{"formula": "InGaSbAs", "sg": "R3m", "xc": "DFT (LDA)", "calculated energy band gap [eV]": 0.00}